Simulation summary

Formula; Space group; Case; Functional; Result
SnSi7; Cm; -1.6% biaxial strain in the (001) plane; evGW0@r2SCAN; calculated band gap 0.65 eV
PbGe2Si2; Imm2, no. 44; -; HISS; volume 24.2 A^3/atom